Simulation summary

With DFT (r2SCAN), we obtain for the (100) face of WO<sub>3</sub> in Pbcm (a half-occupied layer of O termination above W) a theoretical surface bandgap E<sub>g</sub> of 1.45 eV. Calculations on the (101) face of Ca<sub>2</sub>Bi in I4/mmm (a half-occupied layer of Ca termination above Ca and Bi) with r2SCAN+rVV10 yield a theoretical surface bandgap E<sub>g</sub> of 0.13 eV. Calculations on the (100) surface of CuInSiTe4 in I-4 (ending in half a plane of Te over half a plane of Te and CuInSi) with r2SCAN+rVV10 yield a theoretical surface bandgap E<sub>g</sub> of 1.03 eV. Calculations on the (001) face of Al<sub>2</sub>GeTe in I-42d (a half-occupied layer of Al termination above GeTe) with r2SCAN+rVV10 yield a theoretical surface bandgap E<sub>g</sub> of 0.85 eV. Calculations on the (110) surface of LiSr2Fe2N3 in C2/c (ending in FeN over Sr) with DFT (r2SCAN) yield a theoretical surface bandgap E<sub>g</sub> of 0.52 eV. With r2SCAN+rVV10, we obtain for the (101) surface of Pb2(HF2)(PF6)F2 in P-1 (ending in Pb over F) a theoretical surface bandgap E<sub>g</sub> of 5.90 eV. Calculations on the (100) face of Sc<sub>2</sub>MoO<sub>6</sub> in P4<sub>2</sub>/mnm (O termination above 2 O) with DFT (r2SCAN) yield a theoretical surface bandgap E<sub>g</sub> of 2.13 eV. With DFT (r2SCAN), we obtain for the (001) surface of Ag2BeSnS4 in I-42m (ending in half a plane of Ag over 2 S) a theoretical surface bandgap E<sub>g</sub> of 0.79 eV. With DFT (r2SCAN), we obtain for the (112) face of LuTaO<sub>4</sub> in I4<sub>1</sub>/a (O termination above 2 O, O and Lu<sub>2</sub>Ta<sub>2</sub>) a theoretical surface bandgap E<sub>g</sub> of 4.34 eV. With r2SCAN+U, we obtain for the (001) face of Dy<sub>2</sub>Co(SO<sub>4</sub>)<sub>2</sub>(TeO<sub>3</sub>)<sub>2</sub> in P-1 (Dy termination above O) (remark: 4f levels left out) a theoretical surface bandgap E<sub>g</sub> of 3.31 eV. With DFT (r2SCAN), we obtain for the (001) face of BiMnS<sub>2</sub>Cl in Pnma (Mn termination above S) a theoretical surface bandgap E<sub>g</sub> of 1.84 eV. With DFT (r2SCAN), we obtain for the (210) face of rock-salt SrO (a half-occupied layer of SrO termination above SrO) a theoretical surface bandgap E<sub>g</sub> of 2.53 eV. Calculations on the (010) face of SrRh<sub>2</sub>(P<sub>2</sub>O<sub>7</sub>)<sub>2</sub> in P-1 (a half-occupied layer of SrRh termination above O) with DFT (r2SCAN) yield a theoretical surface bandgap E<sub>g</sub> of 0.43 eV. With DFT (r2SCAN), we obtain for the (010) face of Sc<sub>2</sub>Se<sub>3</sub> in C2/m (ScSe<sub>2</sub> termination above Sc<sub>2</sub>Se<sub>2</sub>) a theoretical surface bandgap E<sub>g</sub> of 0.93 eV. Calculations on the (111) face of Ba<sub>3</sub>SiI<sub>2</sub> in Fddd (Ba termination above I) with r2SCAN+rVV10 yield a theoretical surface bandgap E<sub>g</sub> of 0.28 eV. With DFT (r2SCAN), we obtain for the (010) face of wolframite-type MgMoO<sub>4</sub> in P2/c (2 O termination above Mg) a theoretical surface bandgap E<sub>g</sub> of 2.91 eV. Calculations on the (21-30) surface of CsNiCl3 in P63/mmc (ending in Cl over Cl, Cs and Cl) with r2SCAN+U+rVV10 yield a theoretical surface bandgap E<sub>g</sub> of 2.60 eV. With r2SCAN+rVV10, we obtain for the (01-12) face of Ag<sub>2</sub>PtF<sub>6</sub> in R-3 (F termination above Ag) a theoretical surface bandgap E<sub>g</sub> of 2.37 eV. With r2SCAN+U, we obtain for the (100) face of BaV<sub>3</sub>O<sub>8</sub> in P2<sub>1</sub>/m (2 O termination above O) a theoretical surface bandgap E<sub>g</sub> of 1.12 eV. Calculations on the (100) face of ZrNF in P2<sub>1</sub>/c (F termination above Zr) with DFT (r2SCAN) yield a theoretical surface bandgap E<sub>g</sub> of 2.57 eV. With DFT (r2SCAN), we obtain for the (001) face of Sr<sub>2</sub>Cu<sub>3</sub>O<sub>4</sub>Cl<sub>2</sub> in I4/mmm (a half-occupied layer of Cl termination above Sr) a theoretical surface bandgap E<sub>g</sub> of 0.18 eV. Calculations on the (001) face of CaZnFe(AsO<sub>4</sub>)<sub>2</sub>(O<sub>2</sub>) in P-1 (a half-occupied layer of CaO<sub>2</sub> termination above As) with r2SCAN+U yield a theoretical surface bandgap E<sub>g</sub> of 0.94 eV. With DFT (r2SCAN), we obtain for the (301) surface of Zn2SiO4 in I-42m (ending in O (out of ZnO) over half a plane of O, Zn (out of ZnO) and Si) a theoretical surface bandgap E<sub>g</sub> of 2.59 eV. With DFT (r2SCAN), we obtain for the (110) face of normal spinel Mg<sub>2</sub>TiO<sub>4</sub> (a half-occupied layer of MgO<sub>2</sub> termination above MgTiO<sub>2</sub>) a theoretical surface bandgap E<sub>g</sub> of 4.09 eV.